Computed values

| Crystal | Symmetry | System | Theory | Remark | Result |
|---|---|---|---|---|---|
| AlGaIn5AsSb6 | Cm | - | HISS | - | electron effective mass 0.05 m0 |
| BaSrS2O6 | R-3 | - | r2SCAN+D4 | without LO-TO splitting | highest Γ-point phonon frequency 967 cm-1 |
| GaAlBaB2O7 | R3 | +2.4% uniaxial deformation along [11-20] | r2SCAN meta-GGA | - | softest optical mode frequency at q = 0 (negative if unstable) 46.52 cm-1; mean high-frequency relative permittivity 2.492; static refractive index n(0) averaged over directions 1.579 |
| calcium platinum gold phosphide Ca2PtAuP2 | P-6m2 | +4.5% (001) biaxial strain, out-of-plane dimension fixed | r2SCAN meta-GGA | - | softest optical mode frequency at q = 0 (negative if unstable) 39.28 cm-1 |
| KRbH2Cl4 | I422 | - | r2SCAN meta-GGA | - | cell volume per atom 25 A^3/atom |
| Al3GaN2P2 | Cmm2 | - | DFT (PBEsol) | - | formation energy per atom -0.6 eV per atom |
| AuK3C4N4 | R3c | - | r2SCAN meta-GGA | - | ε_s 6 |
| In5N2P2As | Imm2 | - | HISS | - | calculated band-gap energy 0.7 eV |